DFT results

Within SevenNet-0 (machine-learned potential), AlTaSe3S [C2/m] (remark: doubtful: it includes the strain energy of another functional's geometry) is found to have an energy of mixing from AlTaS4 and AlTaSe4 in the P2/m structure of 7.164 meV/atom.